DFT results

1. SnSSe [C2/c], sheet, 2 layers: mBEEF EA 5.3 eV
2. Ba3RuN3 [#176], (0001) face, 10.9 Å slab: HISS EA 2.2 eV